Calculations on RbLiSe₂ [P6₃/mmc] (on the lattice of KLiSe2) with HSE06@PBE yield a calculated Eg (direct) of 1.809 eV.